First-principles data

Task: estimate the r2SCAN+SOC result for a substitutional Ge impurity at the Sb site in cubic SnAuSb in F-43m, no. 216 (on 1 of 8 sublattice sites).
Answer: density of states within about 0.4 eV of the Fermi energy 0.400 states/eV per atom

Task: estimate the DFT (LDA) result for a substitutional Mn impurity at the Mo site in tetragonal Mo2Ta3 in I4/mmm, no. 139 (on 1 of 10 sublattice sites) (remark: doubtful: it includes the strain energy of another functional's geometry).
Answer: ΔE_sub 0.08 eV

Q: What does EV93 give for monoclinic PbLi2Rb2O4 in C2/m, no. 12?
A: The average electron effective mass is 0.51 m₀.

Q: What does DFT-r2SCAN give for tetragonal Hg2Cd3S4Se in I-4m2, no. 119?
A: The E_form is -0.59 eV per atom.

Q: What does SevenNet-l3i5 (machine-learned potential) give for a neutral Y vacancy (next to 2 Al and 6 Zn) in orthorhombic AlZn3Y4 in Pmmm, no. 47 (32-atom supercell, elemental reference states) (remark: doubtful: the cell, or its vacuum, may be too small for this result)?
A: The formation enthalpy is 1.55 eV.

Q: What does DFT-PBEsol give for a substitutional Ir impurity at the Sn site in orthorhombic Ca2SnO4 (calcium orthostannate) in Pbam, no. 55 (on 1 of 4 sublattice sites)?
A: The calculated max. energy gap near EF is 1.147 eV and the calculated energy gap between occupied and unoccupied states is 0.000 eV.
In the lab, undoped Ca2SnO4 (Pbam) shows a band gap of 5.05 eV.

Q: What does DFT-r2SCAN give for MgGa2HfO6 in R3?
A: The a-axis lattice constant is 5.131 Å and the length of lattice vector c is 13.79 Å.

Q: What does DFT (LDA) give for a (10-10) slab of hexagonal InRhY in P-62m, no. 189 (film 12.8 angstroms in thickness)?
A: The calculated Eg is 0.00 eV.

Q: What does r2SCAN+rVV10 give for an ultrathin sheet of orthorhombic AlGeTe3 in Cmc2_1, no. 36 (1L)?
A: The mean nearest-neighbor separation is 2.655 Å, the thickness d from the bottommost to the topmost atom is 8.065 Å, the a-axis lattice constant is 3.983 Å and the b is 6.946 Å.

Task: estimate the DFT-HSE06 result for a substitutional Sc impurity at the Hf site in orthorhombic NbTaHf2Ge2 in Immm, no. 71 (on 1 of 10 sublattice sites) (remark: doubtful: it includes the strain energy of another functional's geometry).
Answer: ΔE_sub 0.13 eV

Q: What does DFT-HSE06 give for neutral antisite Si on the Ge sublattice (site 3 of 3) in orthorhombic ordered Ge0.75Si0.25 in Pmc2_1, no. 26 (32-atom simulation cell)?
A: The calculated max. energy gap near EF is 0.754 eV and the calculated energy gap between occupied and unoccupied states is 0.754 eV.

Q: What does WC give for a (001) slab of orthorhombic TlCO2H in Pnna, no. 52 (film 11.7 angstroms in thickness) (remark: doubtful: it includes the strain energy of another functional's geometry)?
A: The E_surf is 0.22 J m⁻².